Formula  Symmetry  System  Theory  Result
4H-Ge  P63/mmc  (0001) surface, 13.4 Å film, hydrogen-capped  MACE-MPA-0 (machine-learned potential)  surface formation energy with respect to the bulk and H2 molecules 0.295 J/m2
monoclinic Ga4AlPAs4(010)  Cm  t_film = 6.0 Å  HSE06@PBE  CBM depth below vacuum 4.68 eV